DFT results

O-covered Ir(111) (0.25 ML, fcc sites, 2×2), surface O atom (bonded to 3 Ir, and to Zr of the adsorbate; 0.1 Å above the adsorbate-free surface's top heavy atom) beside intact adsorbed ZrCl4, coverage 0.98 per nm² by RPBE ΔSCF on r2SCAN+rVV10 geometries (remark: its lab check passed, but had no case like this) → O 1s binding energy (referenced to the Fermi level, calibrated to one measured line) 530.53 eV
intermediate in the aqueous oxidation of the Si-Si bond of Si(SiH3)2(OH)-SiH3 (a cluster model of silicon) by HO2⁻, no further explicit waters, etchant at 1 mol/L, multistep oxidation; at this point: adduct by ωB97M-V/SMD//B3LYP-D4 → Wiberg bond index of the Si–Si bond to the leaving group 0.85, charge of the central Si in Knizia's intrinsic atomic orbital scheme 0.78 e, IAO atomic charge on the departing Si atom 0.29 e
BC adsorbed on Al/Sc-terminated Al3Sc(111) by rev-vdW-DF2 → adsorption-induced work function change at a coverage of one adsorbate per 1.16 nm² -0.02 eV, highest-frequency harmonic mode of the adsorbate 1265 1/cm
GaAs (gallium(III) arsenide), tin substitutional on arsenic (Sn_As), charge -1, no free-carrier scattering, 1e20 defects/cm³, 300 K, relaxation-time approximation by r2SCAN + T-matrix and Boltzmann transport (remark: this method missed its lab check on dopants that give free carriers; the defect's scattering is probably a little low) → frequency below which phonons contribute 50% of κL 1.6 THz, MFP below which phonons contribute 50% of the lattice thermal conductivity 190 nm